Simulation summary

formula	space group	system	theory	remark	result
FeCoB2	Amm2	-	LDA	-	net magnetic moment 0.00 μB/atom
In2Al2S5O	C2, monoclinic	uniaxial strain ε = +1% along [100]	HSE06@PBE	-	calculated band gap 1.68 eV
Sn3Se4S2	-	freestanding sheet, uniaxial strain of +2% in the sheet plane, transverse to the shortest primitive vector	GLLB-SC	-	calculated smallest direct gap 2.051 eV
ordered Sn1.5Ge0.5C	I-4m2, tetragonal	uniaxial strain ε = -2% along [110]	PBE+D3(BJ)	-	density of states within about 0.2 eV of the Fermi level 0.133 states/eV per atom; energy relative to the unstrained cell 2.411 meV/atom; uniaxial stress, positive in tension -1.834 GPa
HfMoSi4	F222, orthorhombic	-	PBEsol	-	volume 14.5 Å³/atom
KLaZr2O6	I-42m, tetragonal	biaxial ε∥ = -1.2%, (001) plane	r2SCAN+rVV10	-	mean electron effective mass 1.38 m_e
InAl2AsSb2	I-4m2, tetragonal	-	PBE	doubtful: it includes the strain energy of another functional's geometry	formation energy -0.19 eV/atom
ordered HgS0.5Se0.25Te0.25	P3m1, trigonal	P3m1 configuration, 10% heteroatomic pairs	PBE+D3	-	calculated band gap 0.00 eV